{"formula": "Al1 Ga1 In1 N3", "sg": "P3m1", "case": "(11-20)-oriented surface, 6.6 Å film", "xc": "PBE", "surface energy [J/m2]": 1.40}
{"formula": "Ge2 Ni1 Pt1 Ti2", "sg": "R3m", "case": "(11-20)-oriented surface, 8.1 Å film", "xc": "LDA", "remark": "doubtful: it includes the strain energy of another functional's geometry", "surface energy [J/m2]": 2.33}
{"formula": "Au1 Mg3", "sg": "P6_3/mmc", "case": "(0001)-oriented surface, 12.8 Å film", "xc": "AM05", "remark": "doubtful: it includes the strain energy of another functional's geometry", "surface energy [J/m2]": 0.93}
{"formula": "HfZrCN", "sg": "P4/mmm", "case": "(110) surface, 4.6 Å film", "xc": "PET-OMat-S (machine-learned potential)", "surface energy [J/m2]": 1.43}
{"formula": "ZrTi4N5", "sg": "Immm", "case": "(001) surface, 22.8 Å film", "xc": "optB88-vdW", "remark": "doubtful: it includes the strain energy of another functional's geometry", "surface energy [J/m2]": 3.03}
{"formula": "anatase hafnium(IV) oxide", "sg": "I4_1/amd", "case": "(001)-oriented surface, 7.8 Å film", "xc": "r2SCAN", "remark": "doubtful: it includes the strain energy of another functional's geometry", "surface energy [J/m2]": 1.45}
{"formula": "B8 Fe1 Mn1", "sg": "P2/m", "case": "(110)-oriented surface, 5.0 Å film", "xc": "SevenNet-0 (machine-learned potential)", "surface energy [J/m2]": 1.81}
{"formula": "rock-salt scandium(III) nitride", "case": "(001)-oriented surface, 6.8 Å film", "xc": "r2SCAN", "surface energy [J/m2]": 1.38}
{"formula": "As1 O6 Pb1 Sb1", "sg": "P312", "case": "(11-20)-oriented surface, 5.1 Å film", "xc": "MACE-MPA-0 (machine-learned potential)", "surface energy [J/m2]": 0.59}
{"formula": "Na2TaNbO6", "sg": "R-3", "case": "(11-20) surface, 8.2 Å film", "xc": "PBEsol", "surface energy [J/m2]": 1.19}
{"formula": "In1 N4 Sc2 Y1", "sg": "I-4m2", "case": "(100)-oriented surface, 9.3 Å film", "xc": "PET-OMAD-S (machine-learned potential)", "surface energy [J/m2]": 1.02}
{"formula": "CdHgSeTe", "sg": "R3m", "case": "(11-20) surface, 4.6 Å film", "xc": "PW91", "surface energy [J/m2]": 0.21}
{"formula": "SrCuP", "sg": "P63/mmc", "case": "(11-20) surface, 4.1 Å film", "xc": "PET-OMAD-S (machine-learned potential)", "surface energy [J/m2]": 0.96}
{"formula": "Li2 Pt1", "sg": "P6/mmm", "case": "(11-20)-oriented surface, 6.3 Å film", "xc": "PBE", "remark": "doubtful: it includes the strain energy of another functional's geometry", "surface energy [J/m2]": 0.95}
{"formula": "Ge4 Se3 Sn2 Te3", "sg": "Cm", "case": "(010)-oriented surface, 12.5 Å film", "xc": "r2SCAN", "remark": "doubtful: it includes the strain energy of another functional's geometry", "surface energy [J/m2]": 0.18}
{"formula": "InGaN2", "sg": "P3m1", "case": "(11-20) surface, 6.7 Å film", "xc": "revPBE+D3(BJ)", "remark": "doubtful: it includes the strain energy of another functional's geometry", "surface energy [J/m2]": 1.68}